First-principles data

hydroxylated α-cristobalite SiO₂(101) (single silanols, 4.9 OH/nm²), Sn atom (in C6H18SbSi2Sn; bonded to Sb, and to O of the surface) of the adsorbed product of the step O-SnCl* + Sb(SiMe3)3 → O-Sn(Sb(SiMe3)2)* + SiMe3Cl (earlier: SnCl2 binds at O-H and loses Cl as HCl), 0.61 nm⁻² coverage by r²SCAN ΔSCF on r²SCAN+rVV10 geometries (remark: not checked against measurements; the product may have lower forms) => Sn 3d5/2 initial-state shift vs. Sn bound to 2 Cl in SnCl₂(g) -1.07 eV